Calculated properties

monoclinic YBS3 [C2/m, no. 12], +2.25% biaxial strain in the (001) plane by r2SCAN+D3(BJ)-ATM => strain-induced change in total energy 7.944 meV/atom, avg. in-plane stress (+ = tension) 3.136 GPa
monoclinic Mg3Te2S [Cc, no. 9], +1.5% biaxial strain in the (001) plane, other dimensions held by DFT (LDA) => strain-induced change in total energy 4.023 meV/atom, avg. in-plane stress (+ = tension) 1.483 GPa
orthorhombic Ta2PtPd [Cmmm, no. 65], +1.5% biaxial strain in the (001) plane, other dimensions held by optB88-vdW (remark: doubtful) => strain-induced change in total energy 12.10 meV/atom
tetragonal Cu3AgCl4 [I-42m, no. 121], -1.6% biaxial strain in the (001) plane by DFT-r2SCAN => strain-induced change in total energy 0.679 meV/atom, avg. in-plane stress (+ = tension) -0.327 GPa
Heusler MnFe2Si, +1.5% uniaxial strain along [001], other dimensions held by PET-OMat-S (machine-learned potential) => strain-induced change in total energy 2.873 meV/atom, uniaxial stress (tension positive) 5.609 GPa
NiAs-type AlAs [P63/mmc, no. 194], -2.4% biaxial strain in the (0001) plane by GFN1-xTB (tight binding) (remark: doubtful: it relaxed to a cell whose proportions differ from the given one's by over 8%) => strain-induced change in total energy 9.522 meV/atom, avg. in-plane stress (+ = tension) -3.570 GPa
rhombohedral Mg2CdZn2Se5 [R3m, no. 160], +1.5% biaxial strain in the (0001) plane by PET-OMat-S (machine-learned potential) => strain-induced change in total energy 3.251 meV/atom, avg. in-plane stress (+ = tension) 1.311 GPa
cubic KTaO3 [Pm-3m, no. 221], +1% uniaxial strain along [110] by DFT-PBEsol => strain-induced change in total energy 1.051 meV/atom, uniaxial stress (tension positive) 2.830 GPa
monoclinic WAs2 [C2/m, no. 12], +3% uniaxial strain along [010] by PET-OMat-S (machine-learned potential) => strain-induced change in total energy 6.231 meV/atom, uniaxial stress (tension positive) 3.640 GPa
Rb2LiBi [Cmcm], +2% biaxial strain in the (001) plane by vdW-DF-C09 => strain-induced change in total energy 2.754 meV/atom, avg. in-plane stress (+ = tension) 0.543 GPa
tetragonal Si3Ge2Sn [I-4m2, no. 119], -2.4% uniaxial strain along [001] by OFR2 => strain-induced change in total energy 3.525 meV/atom, uniaxial stress (tension positive) -2.354 GPa
monoclinic Cd4SeTe3 [Pm, no. 6], -1% biaxial strain in the (001) plane by DFT-PBEsol => strain-induced change in total energy 1.290 meV/atom, avg. in-plane stress (+ = tension) -0.633 GPa